First-principles data

compound & system & theory & remark & C_Q(¹⁷O) [MHz] \\
\hline
amorphous InGaZnO4 & O atom (bonded to 1 In and 2 Ga; 3.79 Å from the defect) at an O vacancy (charge 0; the missing O was bonded to 3 In and 1 Ga; nearest metals Ga at 1.8 Å, In at 2.0 Å, In at 2.3 Å, In at 2.6 Å and Ga at 3.6 Å) & LAK on r²SCAN geometries & such values missed their lab check; a learned potential made the glass; it may ionize in a larger cell & 5.05 \\